DFT results

Crystal; Symmetry; Functional; Energy difference ΔE with respect to the P-31c ordered configuration [meV per atom]
YGeTaO6; P312; HSE06 hybrid DFT; 2.368